Calculations on the dissociation of AlFI into AlI and F in the gas phase with r²SCAN-D4//ωB97X-D3(BJ) (remark: not checked against measurements) yield a bond cleavage energy at 0 K of 4.97 eV.
Calculations on the gas-phase dissociation CH2=C=O → CO + CH2 (parent molecule: ketene) with r²SCAN-D4//ωB97X-D3(BJ) (remark: not checked against measurements) yield a bond cleavage energy at 0 K of 3.50 eV.
Calculations on the dissociation of PbI2 into PbI and I in the gas phase with CCSD(T)//ωB97X-D3(BJ) (remark: not checked against measurements) yield a bond cleavage energy at 0 K of 2.23 eV.
Calculations on the gas-phase dissociation MgCl → Mg + Cl with ωB97M-V//ωB97X-D3(BJ) (remark: not checked against measurements) yield a bond cleavage energy at 0 K of 3.06 eV.
Calculations on the dissociation of SbO2 into SbO and O in the gas phase with r²SCAN-D4//ωB97X-D3(BJ) (remark: not checked against measurements) yield a bond cleavage energy at 0 K of 3.27 eV.
Calculations on SiH2(CO)(g) dissociating to SiH2(g) and CO(g) with PBE0-D3(BJ)//ωB97X-D3(BJ) (remark: not checked against measurements) yield a bond cleavage energy at 0 K of 1.35 eV.
With r²SCAN-D4//ωB97X-D3(BJ), we obtain for the dissociation of SnHI2 into SnI2 and H in the gas phase (remark: not checked against measurements) a bond cleavage energy at 0 K of 1.29 eV.
Calculations on the gas-phase dissociation Mo(MeCp)(CO)(NO) → Mo(MeCp)(NO) + CO with B2GP-PLYP-D3(BJ)//ωB97X-D3(BJ) (remark: not checked against measurements; the double hybrid and the other functionals disagree; a ground state's spin is unsure; spin-contaminated) yield a bond cleavage energy at 0 K of 3.20 eV.
With ωB97M-V//ωB97X-D3(BJ), we obtain for the gas-phase dissociation SiF2(SMe) → SiF(SMe) + F (remark: not checked against measurements) a bond cleavage energy at 0 K of 4.46 eV.
With CCSD(T)//ωB97X-D3(BJ), we obtain for the gas-phase dissociation GeCl3I → GeCl3 + I (remark: not checked against measurements) a bond cleavage energy at 0 K of 2.54 eV.
Calculations on the gas-phase dissociation FeCp(CO)2 → Fe(CO)2 + Cp with r²SCAN-D4//ωB97X-D3(BJ) (remark: not checked against measurements) yield a bond cleavage energy at 0 K of 4.46 eV.
With ωB97M-V//ωB97X-D3(BJ), we obtain for the dissociation of MoO2FCl into MoO2Cl and F in the gas phase (remark: not checked against measurements) a bond cleavage energy at 0 K of 5.48 eV.